At the LDA level, a parallel bilayer of PtSe2 in AbC BcA stacking (sites lettered from the bottom, anions in capitals) (remark: not checked against measurements) shows a theoretical band-gap energy of 0.60 eV.

At the r2SCAN on HSE06 geometries level, a vacancy on the silicon sublattice in hafnium orthosilicate (HfSiO4) [I41/amd] (charge 0, spin 1, about C1 symmetry, nucleus: O with 1 O at 1.21 Å and 2 Hf at 2.39 to 2.64 Å, 1.21 Å from the atom with the most spin) (remark: a lower, rearranged state exists; the state is in doubt; in a test radical the isotropic part was over 25% off the all-electron value) shows an isotropic ¹⁷O hyperfine constant A_iso of -43.1 MHz and a uniaxial hyperfine constant b of the oxygen-17 nucleus (A∥ = a + 2b) of 33.9 MHz.

According to harmonic transition-state theory on rev-vdW-DF2, the reaction MoOBr4* → MoBr4* + O* on Si-terminated tetragonal MoSi2(112) (remark: this method missed its lab check on barriers; the surface itself rearranges; a lower path, on which other bonds change too, may exist; only an estimate, as no saddle converged) has a decadic logarithm of the forward rate coefficient in s⁻¹ at 200 °C of 8.7, a decadic logarithm of the forward rate coefficient in s⁻¹ at 300 °C of 9.3 and a decadic logarithm of the forward rate coefficient in s⁻¹ at 400 °C of 9.7.

At the r2SCAN+rVV10 level, a C atom (bonded to 3 H and O) of intact adsorbed MeOH on clean m-HfO2(001) (coverage 0.95 per nm²) (remark: the surface is metastable, as it has a lower form; at best metastable, as a reacted form is lower) shows a shortest C–H bond length of 1.08 Å, a largest bond length d(C–H) of 1.09 Å, an interatomic distance between bonded C and O atoms of 1.45 Å and a height along the surface normal, measured from the adsorbate-free slab's topmost heavy atom of 1.9 Å.

According to r2SCAN, the hcp Ru(0001) / hcp Ru(0001) interface with 15.8 O atoms per nm² inserted (listed from the bottom up, close-packed rows parallel) (remark: this method missed its lab check; an idealized interface) has a work of separation W_sep at the weakest plane of 1.09 J m-2.

At the LAK + Landauer transport level, the fcc Ir(111) / D513 Ni2Al3(11-20) junction (listed from the bottom up, matched at 11:2 surface cells, strained by up to 2.6%, each crystal's close-packed rows turned from the last one's by 2°) (remark: the same calculation in r2SCAN missed its lab check on sharp joins of pure metals; an idealized interface) shows a RA product of 1.55 fΩ m², an electron reflection coefficient R (mean), bottom Ir side incidence of 80.7 %, a mean interface reflection probability for electrons from the upper Ni2Al3 of 32.3 % and an area-normalised Landauer conductance, G/A of 0.3644 ×10¹⁵ S/m².

At the ωB97M-V/C-PCM//B3LYP-D4 level, the wet-etch step in which H3PO4 in water breaks the Ga-O bond of the Ga2O3 cluster model GaF2(H2O)-OGa(OH)2(H2O) (3 further explicit waters, etchant at 1 mol/L, a path on which the metal first binds the new group) (remark: this method missed its lab check; the change with temperature is unreliable; the metal has fewer neighbors than in many solids, so may react far more easily than its film; the metal may hold too few waters; ωB97M-V's barriers on metals are below measured ones; forms with a further bridge, which can be much lower, were left out) shows a log10 k (Eyring, per bond, k in s⁻¹, 80 °C, 1 M etchant) of 4.8 and a log10 k (Eyring, per bond, k in s⁻¹, 160 °C, 1 M etchant) of 6.2.

According to ωB97M-V/SMD//B3LYP-D4 with no outer waters, [Ni(CH2N5)(H2O)5]⁺(aq) (octahedral, triplet, ligand bound by 1 ring N; ligand, in any protonation state: 5-aminotetrazolate) has a Ni–N(ring) WBI of 0.25, a smallest Wiberg bond order among the Ni–OH2 bonds of 0.15 and a largest Ni–O(water) Wiberg bond index of 0.17.

At the r2SCAN+rVV10 level, a surface Si atom (bonded to Cl and 2 Si, and to S of the adsorbate; 1.9 Å below the adsorbate-free surface's top heavy atom; one of 2 alike) beside adsorbed atomic S on Si(100)-(2×1):Cl with Cl–Si–Si–Cl dimers (coverage 0.85 per nm²) (remark: a bond of the surface opens) shows an interatomic distance between bonded Si and Cl atoms of 2.04 Å, a bond distance R(Si–Si) of 2.34 Å and a silicon–sulfur bond distance to the adsorbate of 2.13 Å.

At the RPBE level, aluminum (Al) [Fm-3m] (under a constant hydrostatic pressure of 8 GPa, in tension along [100], other stresses relaxed, stress and strain counted from the hydrostatic state) shows a true stress σ at a tensile strain of 1% of 1.01 GPa, a true stress σ at a tensile strain of 2.5% of 2.50 GPa, a true stress σ at a tensile strain of 5% of 4.84 GPa, a true stress σ at a tensile strain of 7.5% of 7.03 GPa, a true stress σ at a tensile strain of 10% of 9.07 GPa and a true stress σ at a tensile strain of 12.5% of 10.8 GPa.

According to rev-vdW-DF2 on r2SCAN+rVV10 geometries, single Mn atom on S-deficient freestanding monolayer 1T-ZrS2, with a closest pair of S atoms removed from the top and bottom surfaces (remark: not checked against measurements; the empty opening is metastable) has an energy barrier for passing through the monolayer from the landing site of 1.24 eV.

At the r2SCAN+rVV10 level, the reaction HfCp(NMe2)3 → C11H22HfN3* + H* (by C-H scission; HfCp(NMe2)3 = (cyclopentadienyl)tris(dimethylamido)hafnium) at a full inhibitor layer of 1,2,4-triazole (bound by triazole → C2H2N3* + ½ H2; 5.4 per nm²) on clean (111) surface of copper (1.48 nm² cell) (remark: not checked against measurements; the inhibitors move aside, over an unknown barrier) shows an energy change of reaction from isolated reactants to adsorbed products of -1.50 eV.